Simulation summary

formula & symmetry & case & functional & remark & result & measured \\
\hline
ZnCo$_{2}$Ba$_{2}$ & R$\bar{3}$m, rhombohedral & - & DFT-PBEsol & - & N(E) within ~0.2 eV of E$_{F}$ 1.291 states/eV per atom; degree of spin polarisation around E$_{F}$ -37.79 %; C11 91.46 GPa; C12 42.19 GPa; C13 4.03 GPa; C33 27.80 GPa & - \\
SnCu$_{2}$S$_{3}$ & Imm2, orthorhombic & at 3 GPa & r²SCAN+SOC & - & N(E) within ~0.2 eV of E$_{F}$ 0.034 states/eV per atom & - \\
GaZnAu$_{2}$Pb & P3m1, trigonal & - & vdW-DF2 & doubtful: it relaxed to a cell whose proportions differ from the given one's by over 8% & formation energy from the elements -0.12 eV per atom & - \\
CoAg$_{3}$ & I4/mmm, tetragonal & - & DFT-r2SCAN & not the ground state; doubtful: differences from other cells or methods may come from unequal k-meshes, smearings or other settings & lowest optical-branch frequency at the BZ center (negative for an imaginary mode) 104.8 cm⁻¹ & - \\
InAl$_{7}$As$_{5}$Bi$_{3}$ & R3m, rhombohedral & - & DFT-r2SCAN & - & mean atomic volume 26.8 A^3/atom & - \\
AgPt$_{2}$Hf & I4/mmm, tetragonal & - & DFT-PBEsol & - & mean atomic volume 16.3 A^3/atom & - \\
Ti3TaN & Pm-3m & - & DFT (LDA) & - & mean atomic volume 13.7 A^3/atom & - \\
La$_{2}$S$_{3}$ & R$\bar{3}$c, rhombohedral & - & DFT-PBEsol & - & C33 57.21 GPa; C44 17.65 GPa; Poisson's ratio (Voigt–Reuss–Hill average) 0.366; longitudinal sound speed in the polycrystalline material 4.302 km/s; transverse wave speed c$_{T}$ in a polycrystalline solid 1.978 km/s; Debye temperature derived from elastic moduli 217.2 K & La2S3 (β (tetragonal)): Debye temperature = 320 K (calorimetric, from lattice specific heat at 70 K) \\